1T-HfS2 (P-3m1), Bi on S's site | r2SCAN+rVV10 | distance from the Bi atom to its nearest neighbour, S (charge +5): 2.61 Å | displacement of the Bi atom from the lattice site (charge +5): 2.40 Å | distance from the Bi atom to its nearest neighbour, S (charge +4): 2.68 Å | displacement of the Bi atom from the lattice site (charge +4): 2.13 Å | distance from the Bi atom to its nearest neighbour, S (charge +3): 2.74 Å | displacement of the Bi atom from the lattice site (charge +3): 1.83 Å